Computed values

HSE06 run on SiO2 on Si0.75Ge0.25(001) strained to Si, Si dangling bond (backed by two Si and one Ge, a model of the Pb1 centre) near the interface, 1.0 Å into the Si0.75Ge0.25 from interface 1 (remark: one site in one model; this method failed its lab check on Si and SiC) finished: vertical level above valence band of Si0.75Ge0.25 (charge 0 to -1) = 1.08 eV, relaxation energy after the vertical transition (charge 0 to -1) = 0.29 eV, vertical level above valence band of Si0.75Ge0.25 (charge -1 to 0) = 0.33 eV, relaxation energy after the vertical transition (charge -1 to 0) = 0.46 eV, mass-weighted displacement ΔQ between the charge states (0/-1) = 3.1 amu^½ Å
HSE06 run on near-interface Si vacancy in a pseudomorphic Si0.75Ge0.25/Si(001) heterostructure, 3.4 Å into the Si from interface 1, at a site bonded to 4 Si (remark: one site in one model; one charge is only metastable; a nearby site is lower; a lower state of another sort isn't counted; this method missed its lab check) finished: vertical level above valence band of Si0.75Ge0.25 (charge +1 to 0) = 0.10 eV, relaxation energy after the vertical transition (charge +1 to 0) = 0.20 eV, mass-weighted displacement ΔQ between the charge states (+1/0) = 5.9 amu^½ Å
HSE06 run on a Si dangling bond (backed by two Ge and one O) near the interface of HfO2/SiO2 on Si0.75Ge0.25(001) strained to Si, 0.4 Å into the Si0.75Ge0.25 from interface 4, the lower (001) face of Si0.75Ge0.25 against SiO2 (remark: one site in one model; this method failed its lab check on Si and SiC) finished: vertical level above valence band of Si0.75Ge0.25 (charge 0 to -1) = 1.23 eV, relaxation energy after the vertical transition (charge 0 to -1) = 0.54 eV, vertical level above valence band of Si0.75Ge0.25 (charge -1 to 0) = 0.13 eV, relaxation energy after the vertical transition (charge -1 to 0) = 0.56 eV, mass-weighted displacement ΔQ between the charge states (0/-1) = 3.9 amu^½ Å